First-principles data

Q: What does r2SCAN-D4//ωB97X-D3(BJ) give for the gas-phase dissociative electron attachment e⁻ + 2-C4F8 → CF3CFCFCF2⁻ + F (parent molecule: (E)-octafluoro-2-butene) (remark: not checked against measurements)?
A: The thermodynamic threshold energy at 0 K is 2.72 eV.

Task: estimate the CCSD(T)//ωB97X-D3(BJ) result for the Al⁺ + I + 2e⁻ channel of gas-phase AlI electron ionization (remark: not checked against measurements).
Answer: thermodynamic threshold energy at 0 K 9.59 eV

Task: estimate the B2GP-PLYP-D3(BJ)//ωB97X-D3(BJ) result for the gas-phase dissociative ionization e⁻ + CF3CH=CHF → CHFCHCF2 + F⁺ + 2 e⁻ (parent molecule: (E)-1,3,3,3-tetrafluoropropene) (remark: this method's mean absolute error is over its lab check's limit).
Answer: thermodynamic threshold energy at 0 K 22.29 eV

Q: What does r2SCAN-D4//ωB97X-D3(BJ) give for Br⁺ fragment ion production via e⁻ + SiF2Br2 → SiF2Br + Br⁺ + 2e⁻ in the gas phase (remark: not checked against measurements)?
A: The thermodynamic threshold energy at 0 K is 15.82 eV.

Q: What does ωB97M-V//ωB97X-D3(BJ) give for the gas-phase dissociative ionization e⁻ + Hf(OtBu)2 → Hf(OtBu) + OtBu⁺ (rearranged) + 2 e⁻ (remark: not checked against measurements)?
A: The thermodynamic threshold energy at 0 K is 11.12 eV.

Q: What does PBE0-D3(BJ)//ωB97X-D3(BJ) give for the gas-phase dissociative electron attachment e⁻ + 1-C6H12 → CH2CHCH2CH2⁻ + C2H5 (parent molecule: 1-hexene) (remark: not checked against measurements)?
A: The thermodynamic threshold energy at 0 K is 3.58 eV.

Task: estimate the r2SCAN-D4//ωB97X-D3(BJ) result for the gas-phase dissociative ionization e⁻ + EtOH → CH3CHOH⁺ + H + 2 e⁻ (parent molecule: ethanol).
Answer: thermodynamic threshold energy at 0 K 10.56 eV

Q: What does B2GP-PLYP-D3(BJ)//ωB97X-D3(BJ) give for the gas-phase dissociative ionization e⁻ + SiCpH2 → SiH2⁺ + Cp + 2 e⁻ (remark: not checked against measurements)?
A: The thermodynamic threshold energy at 0 K is 11.03 eV.

Task: estimate the r2SCAN-D4//ωB97X-D3(BJ) result for the gas-phase dissociative ionization e⁻ + Rh(CO)3(NO) → Rh(CO)2(NO) + CO⁺ + 2 e⁻ (remark: not checked against measurements).
Answer: thermodynamic threshold energy at 0 K 15.04 eV

Task: estimate the CCSD(T)//ωB97X-D3(BJ) result for electron-impact production of Cl⁺ from gaseous MnCl with neutral Mn and 2 free electrons in the final state (remark: not checked against measurements).
Answer: thermodynamic threshold energy at 0 K 16.37 eV

Q: What does ωB97M-V//ωB97X-D3(BJ) give for the electron-induced dipolar dissociation of gaseous WHCl3 into Cl⁻ and WHCl2⁺ (remark: not checked against measurements)?
A: The thermodynamic threshold energy at 0 K is 8.86 eV.

Task: estimate the ωB97M-V//ωB97X-D3(BJ) result for the gas-phase dissociative ionization e⁻ + GaMe2(SH) → GaMe(SH)⁺ + CH3 + 2 e⁻ (remark: not checked against measurements).
Answer: thermodynamic threshold energy at 0 K 9.78 eV

Q: What does r2SCAN-D4//ωB97X-D3(BJ) give for the gas-phase ion-pair formation e⁻ + IrMe3 → IrMe2⁺ + CH3⁻ + e⁻ (remark: not checked against measurements; includes a large, rough spin-orbit shift)?
A: The thermodynamic threshold energy at 0 K is 10.57 eV.

Task: estimate the CCSD(T)//ωB97X-D3(BJ) result for the gas-phase dissociative electron attachment e⁻ + SiH2(NMe3) → SiH(NMe3) + H⁻ (remark: not checked against measurements).
Answer: thermodynamic threshold energy at 0 K 2.61 eV

Task: estimate the B2GP-PLYP-D3(BJ)//ωB97X-D3(BJ) result for the PCl(NCO)⁺ + Cl + 2e⁻ channel in electron ionization of gaseous PCl2(NCO) (remark: not checked against measurements).
Answer: thermodynamic threshold energy at 0 K 11.38 eV

Q: What does r2SCAN-D4//ωB97X-D3(BJ) give for the InCl2⁺ + H + 2e⁻ channel in electron ionization of gaseous InHCl2 (remark: not checked against measurements)?
A: The thermodynamic threshold energy at 0 K is 10.97 eV.

Q: What does ωB97M-V//ωB97X-D3(BJ) give for formation of a rearranged NbH4⁺ ion via e⁻ + NbH5 → NbH4⁺ + H + 2e⁻ in the gas phase (remark: not checked against measurements)?
A: The thermodynamic threshold energy at 0 K is 10.02 eV.

Q: What does B2GP-PLYP-D3(BJ)//ωB97X-D3(BJ) give for the gas-phase dissociative electron attachment e⁻ + GeCl(NH2)2 → GeCl(NH2)⁻ + NH2 (remark: not checked against measurements)?
A: The thermodynamic threshold energy at 0 K is 0.94 eV.

Task: estimate the B2GP-PLYP-D3(BJ)//ωB97X-D3(BJ) result for the electron-induced dipolar dissociation of gaseous BOI into O⁻ and BI⁺ (remark: not checked against measurements).
Answer: thermodynamic threshold energy at 0 K 16.25 eV

Q: What does CCSD(T)//ωB97X-D3(BJ) give for the gas-phase ion-pair formation e⁻ + AlMe2Cl → AlMeCl⁺ + CH3⁻ + e⁻ (remark: not checked against measurements)?
A: The thermodynamic threshold energy at 0 K is 10.44 eV.

Q: What does CCSD(T)//ωB97X-D3(BJ) give for the gas-phase dissociative electron attachment e⁻ + Al(iBu) → Al⁻ + iBu (remark: not checked against measurements)?
A: The thermodynamic threshold energy at 0 K is 2.38 eV.

Q: What does PBE0-D3(BJ)//ωB97X-D3(BJ) give for the gas-phase ion-pair formation e⁻ + BCl2(OEt) → BCl2⁻ + OEt⁺ (rearranged) + e⁻ (remark: not checked against measurements)?
A: The thermodynamic threshold energy at 0 K is 10.80 eV.

Task: estimate the B2GP-PLYP-D3(BJ)//ωB97X-D3(BJ) result for the gas-phase ion-pair formation e⁻ + HfCl3(NHMe) → HfCl2(NHMe)⁺ + Cl⁻ + e⁻ (remark: not checked against measurements).
Answer: thermodynamic threshold energy at 0 K 8.71 eV

Q: What does r2SCAN-D4//ωB97X-D3(BJ) give for the gas-phase dissociative ionization e⁻ + styrene → C8H7 (SMILES [CH]=Cc1ccccc1) + H⁺ + 2 e⁻?
A: The thermodynamic threshold energy at 0 K is 18.10 eV.

Task: estimate the B2GP-PLYP-D3(BJ)//ωB97X-D3(BJ) result for the gas-phase dissociative ionization e⁻ + SnCl3(NMe2) → SnCl3 + NMe2⁺ + 2 e⁻ (remark: not checked against measurements; a ground state's spin is unsure; the ion is taken intact, though it has a lower isomer).
Answer: thermodynamic threshold energy at 0 K 11.34 eV

Q: What does ωB97M-V//ωB97X-D3(BJ) give for the gas-phase dissociative ionization e⁻ + MoCl2(PMe3)2 → MoCl2(PMe3) + PMe3⁺ + 2 e⁻ (remark: not checked against measurements; a ground state's spin is unsure)?
A: The thermodynamic threshold energy at 0 K is 9.28 eV.

Q: What does B2GP-PLYP-D3(BJ)//ωB97X-D3(BJ) give for the gas-phase dissociative electron attachment e⁻ + Ti(iPr)Cl3 → TiCl3⁻ + iPr (remark: not checked against measurements)?
A: The thermodynamic threshold energy at 0 K is 0.18 eV.

Q: What does r2SCAN-D4//ωB97X-D3(BJ) give for the electron-induced dipolar dissociation of gaseous HfO(OH) into O⁻ and Hf(OH)⁺ (remark: not checked against measurements)?
A: The thermodynamic threshold energy at 0 K is 12.64 eV.

Task: estimate the r2SCAN-D4//ωB97X-D3(BJ) result for gas-phase negative ion formation via e⁻ + ReF4 → ReF3 + F⁻ (remark: not checked against measurements).
Answer: thermodynamic threshold energy at 0 K 1.59 eV

Q: What does PBE0-D3(BJ)//ωB97X-D3(BJ) give for the gas-phase dissociative ionization e⁻ + Sb(SiMe3)3 → Sb(SiMe3)2⁺ + SiMe3 + 2 e⁻ (remark: not checked against measurements; a ground state's spin is unsure)?
A: The thermodynamic threshold energy at 0 K is 9.81 eV.

Task: estimate the r2SCAN-D4//ωB97X-D3(BJ) result for the ionizing electron–molecule collision e + Ru(N2) → N2 + Ru⁺ + 2e in the gas phase (remark: not checked against measurements; an atom's spin-orbit lowering may be too small).
Answer: thermodynamic threshold energy at 0 K 8.47 eV

Q: What does r2SCAN-D4//ωB97X-D3(BJ) give for O⁺ fragment ion production via e⁻ + VOF2 → VF2 + O⁺ + 2e⁻ in the gas phase (remark: not checked against measurements)?
A: The thermodynamic threshold energy at 0 K is 19.99 eV.